rev-vdW-DF2 run on solid Cr(C12H20N)2 (C12H20N has SMILES CC(C)(C)c1ccc(C(C)(C)C)[n-]1), molecular crystal, space group P-421c, 4 formula units per primitive cell finished: mean Cr-N bond length = 2.185 Å, mean Cr-C bond length = 2.136 Å, shortest C···H contact between neighbouring molecules = 2.74 Å, nearest H–H distance between neighbouring molecules = 2.21 Å, nearest C–C distance between neighbouring molecules = 3.53 Å